Simulation summary

We ran ωB97M-V//ωB97X-D3(BJ) on the gas-phase dissociation Ni(OH)(Me-amd)⁺ → Ni(Me-amd)⁺ + OH (Me-amd: N,N'-dimethylacetamidinato) (remark: not checked against measurements; a ground state's spin is unsure) and found that its ΔE_diss(0 K) is 2.78 eV.
We ran ωB97M-V//ωB97X-D3(BJ) on the gas-phase process SnCl2(OH2)⁻ → SnCl2⁻ + H2O (parent anion made up of loosely bound fragments) (remark: not checked against measurements) and found that its ΔE_diss(0 K) is 0.44 eV.
We ran ωB97M-V//ωB97X-D3(BJ) on the gas-phase reaction SnH3(SiH3)⁻ → SnH3 + SiH3⁻ (remark: not checked against measurements; the ion is at best metastable) and found that its ΔE_diss(0 K) is 1.35 eV.
We ran ωB97M-V//ωB97X-D3(BJ) on the gas-phase dissociation HfCp2Cl⁺ → HfCp2 + Cl⁺ (remark: not checked against measurements; a ground state's spin is unsure) and found that its ΔE_diss(0 K) is 12.62 eV.
We ran ωB97M-V//ωB97X-D3(BJ) on the gas-phase dissociation IrCp(OH2)⁺ → Ir(OH2) + Cp⁺ (remark: not checked against measurements; includes a large, rough spin-orbit shift; a ground state's spin is unsure) and found that its ΔE_diss(0 K) is 6.07 eV.
When anion dissociation (CrOBr⁻ → CrO⁻ + Br, gas phase) is calculated with ωB97M-V//ωB97X-D3(BJ) (remark: not checked against measurements; a ground state's spin is unsure), the ΔE_diss(0 K) is 4.52 eV.
When the gas-phase dissociation ZnMe⁺ → Zn + CH3⁺ is calculated with ωB97M-V//ωB97X-D3(BJ) (remark: not checked against measurements), the ΔE_diss(0 K) is 3.13 eV.
We ran ωB97M-V//ωB97X-D3(BJ) on the gas-phase reaction GeCl3(NC4H8)⁻ → GeCl3 + NC4H8⁻ (ligand: pyrrolidino) (remark: not checked against measurements) and found that its ΔE_diss(0 K) is 3.95 eV.
We ran ωB97M-V//ωB97X-D3(BJ) on the gas-phase dissociation B(SiMe3)Cl2⁺ → B(SiMe3)Cl⁺ + Cl (remark: not checked against measurements) and found that its ΔE_diss(0 K) is 2.53 eV.
We ran ωB97M-V//ωB97X-D3(BJ) on the gas-phase dissociation InEt2Cl⁺ → InEtCl + C2H5⁺ (remark: not checked against measurements) and found that its ΔE_diss(0 K) is 2.08 eV.
When the gas-phase dissociation Al(CF3)⁺ → Al + CF3⁺ is calculated with ωB97M-V//ωB97X-D3(BJ) (remark: not checked against measurements), the ΔE_diss(0 K) is 3.51 eV.
When the reaction Ga(OAc)2⁺(g) → Ga(OAc)⁺(g) + OAc(g) is calculated with ωB97M-V//ωB97X-D3(BJ) (remark: not checked against measurements), the ΔE_diss(0 K) is 4.86 eV.
When the gas-phase dissociation GaH(OiPr)⁻ → GaH + OiPr⁻ is calculated with ωB97M-V//ωB97X-D3(BJ) (remark: not checked against measurements), the ΔE_diss(0 K) is 2.17 eV.
When anion dissociation (AsF2Cl⁻ → AsF2⁻ + Cl, gas phase) is calculated with ωB97M-V//ωB97X-D3(BJ) (remark: not checked against measurements), the ΔE_diss(0 K) is 3.57 eV.
When the gas-phase dissociation Te(NMe2)(OH)⁺ → Te(NMe2) + OH⁺ is calculated with ωB97M-V//ωB97X-D3(BJ) (remark: not checked against measurements), the ΔE_diss(0 K) is 8.14 eV.
When the gas-phase dissociation HfCl2(OMe)⁺ → HfCl(OMe) + Cl⁺ is calculated with ωB97M-V//ωB97X-D3(BJ) (remark: not checked against measurements; the spin-orbit correction may lower a closed shell slightly too much), the ΔE_diss(0 K) is 10.89 eV.